Calculated properties

A two-dimensional (2D) nanosheet of Cl1 Ni1 O1 was studied in DFT-PBEsol, where its DOS within ~0.2 eV of E_F equals 0.698 states/eV per atom and its near-E_F spin polarization equals 24.88 %. Within DFT-HSE06, ordered SnS0.5Se0.5 (Fd-3m) (remark: doubtful: it includes the strain energy of another functional's geometry) is found to have a ΔE relative to the R-3m configuration of 0.012 meV per atom. rutile iron difluoride (P42/mnm) (constrained to the MnF2 lattice) was studied in DFT-PBEsol, where its average Fe-site bond length (6 nearest neighbors) equals 2.120 Å. ordered SrHf0.5Ti0.5O3 (P4/mmm) was studied in DFT-PBEsol (remark: doubtful), where its hole effective mass (harmonic mean over directions) equals 1.332 mₑ.